* monoclinic ordered In0.125Al0.875N (Cm, No. 8), C_{i} defect, an ordered alloy: r2SCAN with HSE06 band edges (remark: a lower state may be missing; an unsure finite-size correction; the host's gap may be too narrow) (4+/2+) level relative to the valence band maximum 0.61 eV, (4+/2+) level's depth below the conduction band minimum 3.92 eV
* vanadium on W's site beside a vacancy of Se in free-standing monolayer 2H-WSe2: r2SCAN+rVV10 with spin–orbit coupling (remark: such values missed their lab check) (-/2-) level relative to the valence band maximum 1.94 eV, (-/2-) level's depth below the conduction band minimum -0.52 eV, ε(-1/-2) − E_vac -3.15 eV
* nitrogen incorporated in place of oxygen in an amorphous oxide of In, Ga and Zn in the atomic ratio 3:1:1, at an O site originally bonded to Zn at 1.92 Å, In at 2.06 Å, In at 2.08 Å: r2SCAN (remark: a learned potential made the glass; not checked against measurements, and a related check on crystals missed; one site in one model) (+/-) level relative to the valence band maximum 0.56 eV
* O adatom on a freestanding MoSi2N4 monolayer: r2SCAN+rVV10 with spin–orbit coupling (remark: such values missed their lab check) (+/0) level relative to the valence band maximum -0.44 eV, (+/0) level's depth below the conduction band minimum 2.34 eV, ε(+1/0) − E_vac -5.91 eV, (0/-) level relative to the valence band maximum 0.48 eV, (0/-) level's depth below the conduction band minimum 1.42 eV, ε(0/-1) − E_vac -5.00 eV
* baddeleyite (zirconium(IV) oxide), Hg_{Zr} defect, net spin 0 μB at charge 0 and 1 μB at charge -1, in a metastable form at charge -1: HISS (remark: one charge is never the lowest (negative U); this method missed its lab check) (0/-) level relative to the valence band maximum 4.77 eV, (0/-) level's depth below the conduction band minimum 1.37 eV
* Tl interstitial in hydrogenated amorphous silicon nitride (a-SiN:H, 20 at.% H), mean over cells' lowest sites: DD-PBE0 on r2SCAN geometries (remark: not checked against measurements; the glass is a bond-switching model; the guest binds to a flaw of the glass in some cells) (3+/+) level relative to the valence band maximum 1.64 eV, (+/0) level relative to the valence band maximum 4.11 eV
* zinc-blende CdS (F-43m), interstitial Ta: DD-RSH-CAM (remark: a lower state may be missing; spin-orbit coupling matters here, and is left out; less sure for a partly filled d or f shell; an unsure finite-size correction; this method missed its lab check) (5+/4+) level relative to the valence band maximum 0.66 eV, (5+/4+) level's depth below the conduction band minimum 2.02 eV
* monoclinic HfO2 (P21/c), interstitial Mo, net spin 0 μB at charge +6 and 1 μB at charge +5: r2SCAN (remark: an unsure charge correction; one charge would lose its carrier to a band; the host itself traps this carrier about as well; this method missed its lab check) (6+/5+) level relative to the valence band maximum -0.19 eV, (6+/5+) level's depth below the conduction band minimum 4.77 eV
* Cl_O point defect in suspended monolayer SnO: r2SCAN+rVV10 with spin–orbit coupling (remark: the same atoms are lower as another defect; such values missed their lab check) (+/0) level relative to the valence band maximum 1.78 eV, (+/0) level's depth below the conduction band minimum 1.62 eV, ε(+1/0) − E_vac -4.08 eV, (0/-) level relative to the valence band maximum 2.47 eV, (0/-) level's depth below the conduction band minimum 0.93 eV, ε(0/-1) − E_vac -3.39 eV
* rutile tin(IV) oxide, H_{O} defect: DD-RSH-CAM + a hydrogenic model with r2SCAN's band mass (remark: the host's gap may be too wide; this method missed its lab check) (+/0) level relative to the valence band maximum 4.12 eV, (+/0) level's depth below the conduction band minimum 0.03 eV; vs expt.: SnO2 (P42/mnm): defect level below the conduction band = 0.05 eV (single crystal, for H, donor), defect level below the conduction band = 50 meV (for H, donor, activation energy, seen after H2 exposure)
* substitutional nitrogen impurity (N_O) in an amorphous oxide of Ga and Zn in the atomic ratio 1:5, at an O site originally bonded to Ga at 1.84 Å, Zn at 1.96 Å, Zn at 2.06 Å, Zn at 2.15 Å: HSE06 (remark: a learned potential made the glass; not checked against measurements, and a related check on crystals missed; one site in one model) (+/-) level relative to the valence band maximum 1.08 eV
* zinc-blende GaAs (F-43m), interstitial Ti: r2SCAN with HSE06 band edges (remark: a lower state may be missing; spin-orbit coupling matters here, and is left out; less sure for a partly filled d or f shell) (2+/+) level relative to the valence band maximum 0.44 eV, (2+/+) level's depth below the conduction band minimum 0.92 eV